DFT results

The (110) surface of Ti2FePt in P4/mmm (10.1 Å film) was studied in r²SCAN, where its average nearest-neighbor distance equals 2.522 Å, its film thickness t from the outermost nuclear positions equals 8.477 Å and its shortest interatomic distance d_min equals 2.357 Å.